DFT results

hydroxylated α-cristobalite SiO₂(101) (single silanols, 4.9 OH/nm²), N atom (in C2H8NSi; bonded to H, C and Si; accepting an H bond from O, donating an H bond to O) of the adsorbed product of the step O-SiH2(NEt2)* → O-SiH2(NHEt)* + CH2=CH2 (earlier: SiH2(NEt2)2 binds at O-H and loses NEt2 as HNEt2), surface concentration Γ = 0.61 nm⁻² by PBEsol ΔSCF on r²SCAN+rVV10 geometries (remark: its lab check passed, but had no case like this; the product may have lower forms) → N 1s BE (vs. E_vac of the adsorbate-free surface, one-point calibration to experiment) 404.45 eV
amorphous Si₃N₄ surface with 4.3 NH₂ and 4.3 NH groups per nm², surface N atom (bonded to 2 H and Si, and to Hf of the adsorbate; 0.1 Å above the adsorbate-free surface's top heavy atom) beside intact adsorbed HfF4, surface concentration Γ = 0.86 nm⁻² by HSE06 ΔSCF on r²SCAN+rVV10 geometries (remark: its lab check passed, but had no case like this; one small patch, and a learned potential made the glass; the surface is metastable, as it has a lower form) → N 1s BE (vs. E_vac of the adsorbate-free surface, one-point calibration to experiment) 403.55 eV, XPS chemical shift of N 1s from the substrate component 2.48 eV